DFT results

formula  case  theory  remark  C_Q(²H) [MHz]  quadrupolar asymmetry parameter ηQ
amorphous InGaZnO4 with a low mass density of 5.24 g cm⁻³  H atom (neighbours Ga at 1.63 Å (which has 3 O), Zn at 1.81 Å (3 O); nearest O at 2.84 and 2.85 Å) at an O vacancy holding two H (charge +2; as one H on metal and a hydroxyl; the missing O was bonded to 1 In, 1 Ga and 1 Zn; nearest metals Ga at 1.6 Å, Zn at 2.0 Å, Zn at 3.0 Å, In at 3.0 Å and In at 3.6 Å)  r2SCAN meta-GGA  such values missed their lab check, which had only other elements; a learned potential made the glass  0.073  0.20
non-crystalline In–Ga–Zn oxide with [In]:[Ga]:[Zn] = 2:1:2  H atom (of a hydroxyl; nearest O at 1.020 and 1.52 Å; its O has Ga at 1.88 Å (which has 4 O), Zn at 2.03 Å (4 O), Zn at 2.14 Å (6 O)) at interstitial H (charge +1; as a hydroxyl; nearest metals Ga at 2.3 Å, Ga at 2.3 Å, Zn at 2.7 Å, In at 2.8 Å and Zn at 3.0 Å)  HSE06 on r2SCAN geometries  such values missed their lab check, which had only other elements; a learned potential made the glass  0.148  0.04
non-crystalline In–Ga–Zn oxide with [In]:[Ga]:[Zn] = 1:3:6  H atom (of a hydroxyl; nearest O at 0.994 and 1.74 Å; its O has Ga at 1.91 Å (which has 5 O), In at 2.23 Å (6 O), Zn at 2.24 Å (6 O)) at interstitial H (charge +1; as a hydroxyl; nearest metals Ga at 2.3 Å, Zn at 2.5 Å, In at 2.6 Å, In at 2.9 Å and Ga at 2.9 Å)  LAK on r2SCAN geometries  such values missed their lab check, which had only other elements; a learned potential made the glass  0.204  0.06
amorphous ternary oxide containing indium and gallium in a mole ratio of 2 to 1  H atom (neighbours In at 1.79 Å (which has 4 O), In at 2.02 Å (5 O); nearest O at 2.83 and 2.90 Å) at an O vacancy holding one H (charge -1; as H on metal; the missing O was bonded to 2 In and 1 Ga; nearest metals In at 1.8 Å, In at 2.2 Å, Ga at 2.9 Å, Ga at 3.2 Å and Ga at 3.2 Å)  HSE06 on r2SCAN geometries  such values missed their lab check, which had only other elements; a learned potential made the glass; it may ionize in a larger cell; metals trap two of the electrons, and in HSE06 such forms are almost never as stable as charge +1  0.058  0.32